Simulation summary

| crystal | space group | functional | remark | result |
|---|---|---|---|---|
| Ca$_2$HfTaN$_4$ | No. 166 | linear response in PBEsol | - | electron-phonon coupling λ 0.90 |
| LiIr2Zn2 | R-3m | r²SCAN+rVV10, for the best-conducting or the mean polarisation | above a zero of ε1 at 1.78 eV that is too damped to count | energy of the lowest plasmon for the best-conducting or the mean polarisation 12.14 eV |
| RbLuO2 | R-3m | r²SCAN | - | net magnetic moment 0.0 μB per atom |
| Y2ScTc | Pnma | PBEsol | - | mean linear thermal expansion at 300 K in the full quasi-harmonic approximation by PBEsol 9.0 10⁻⁶/K; share of the other modes' expansion at 300 K that stiffening modes cancel, by PBEsol 0.0 % |